First-principles data

interstitial H near the interface of amorphous HfO2 on amorphous Al2O3, 0.3 Å into the amorphous Al2O3 from interface 2, bonded to 1 O at charge +1, bonded to 2 Hf at charge -1 by r²SCAN (remark: one site in one model; a metastable level in HSE06; its depth differs with its charge; the same calculation in HSE06 missed its lab check) → (+1/0) charge transition level above the VBM of amorphous HfO2 4.22 eV
interstitial H near the interface of amorphous HfO2 on amorphous SiO2, 4.0 Å into the amorphous HfO2 from interface 2, bonded to 1 O at charge +1, bonded to 3 Hf at charge -1 by r²SCAN (remark: one site in one model; a metastable level in HSE06; the H stays a proton, with its electrons on the stack's own atoms; not converged with the cell's size; its depth differs with its charge; the same calculation in HSE06 missed its lab check) → (0/-1) charge transition level above the VBM of amorphous HfO2 2.19 eV